Simulation summary

At the ωB97M-V//ωB97X-D3(BJ) level, gaseous MgBr(OH) (name: bromo(hydroxo)magnesium) (remark: not checked against measurements) shows a vertical ionization energy of 10.65 eV, an adiabatic ionization energy of 10.36 eV, a vertical electron affinity of 0.17 eV, an adiabatic electron affinity of 0.62 eV and an anion vertical detachment energy of 1.46 eV.
According to r²SCAN+rVV10, a free-standing α-PbO2-type (Pbcn) TiO2(001) slab with 10 cation layers (indices defined for lattice constants 4.5, 5.5, 4.9 Å, nothing adsorbed) (remark: not checked against measurements) has a mean bond length of O bound to 2 cations (at the surface) of 1.84 Å, a mean Bader charge of O bound to 2 cations (at the surface) of -1.09 e, a mean bond length of O bound to 3 cations (at the surface) of 2.02 Å and a mean Bader charge of O bound to 3 cations (at the surface) of -1.22 e.
According to LAK on r²SCAN geometries, a Zn atom (bonded to 4 O; 3.87 Å from the defect) at an O vacancy holding one H (charge +1; as H on metal; the missing O was bonded to 2 Ga and 1 Zn; nearest metals Ga at 1.9 Å, Zn at 1.9 Å, Ga at 2.4 Å, Ga at 3.7 Å and Zn at 3.9 Å) in amorphous In-Ga-Zn-O (In:Ga:Zn = 1:3:2) (remark: such values missed their lab check; a learned potential made the glass) has a quadrupole coupling C_Q of ⁶⁷Zn of 25.3 MHz.
According to LDA, a parallel H-MoTe2 bilayer switching from AbA BcB to AbA CaC stacking by interlayer sliding (biaxial strain of +1%, stacking sequence read from the bottom up, capital letters denote anions) (remark: not checked against measurements) has a lattice constant (fixed at the lone layer's with this strain) of 3.499 Å, a change in the electrostatic potential step (vacuum above minus below) of 152.6 mV, a switchable 2D polarization (half the magnitude of the change in the vertical dipole per area) of 0.676 pC/m, a sliding barrier of 28.21 meV per unit cell, a sliding barrier per area of 2.660 meV/Å² and a peak interlayer shear stress of 676 MPa.
At the rev-vdW-DF2 level, BO surface species on an Al3Ta(110) slab with aluminum termination shows a shortest bond from adsorbate B to surface Ta of 2.17 Å, a shortest bond from adsorbate B to surface Al of 2.18 Å, a shortest bond from adsorbate O to surface Al of 1.92 Å and a B-O bond length within the adsorbate of 1.31 Å.
At the ωB97M-V//ωB97X-D3(BJ) level, the pre-reaction complex of the gas-phase ligand exchange WBr5 + BH3 → WHBr4 + BH2Br (doublet spin state) (remark: not checked against measurements; strong spin-orbit coupling is left out) shows an enthalpy at 298 K relative to the separated reactants of -27.6 kJ/mol.
According to PBEsol ΔSCF on r²SCAN+rVV10 geometries, an N atom (bonded to 3 C and Al) of intact adsorbed AlH3(NMe3) on clean NiSi(010) surface (indexed in Pnma with b as the shortest axis) (coverage 0.89 × 10¹⁴ cm⁻²) (remark: not checked against measurements; the thin slab distorts; the surface is metastable, as it has a lower form; at best metastable, as a reacted form is lower; the hole is probably overscreened in this small cell) has a core-level N 1s binding-energy shift (relative to N bonded to 3 C and Al in gaseous AlH3(NMe3), after adding the adsorbate-free surface's work function) of 0.15 eV.
According to harmonic transition-state theory on rev-vdW-DF2, the reaction CH3CH2CH3* → CH3CH2CH2* + H* on Sc/Si-terminated ScSi(010) (axes c < a < b) (remark: this method missed its lab check on barriers; the program warned about an electronic state) has a log10 of the forward rate constant in s⁻¹ (200 °C) of 2.0, a log10 of the forward rate constant in s⁻¹ (300 °C) of 3.9, a log10 of the forward rate constant in s⁻¹ (400 °C) of 5.2, a log10 of the backward rate constant in s⁻¹ (300 °C, per site at unit coverages) of 2.7 and a log10 of the reaction probability per collision from the gas (300 °C) of -8.2.